{"compound": "Si4H8N2S2", "space_group": "#15", "method": "evGW0@PBEsol", "theoretical band gap [eV]": 4.98}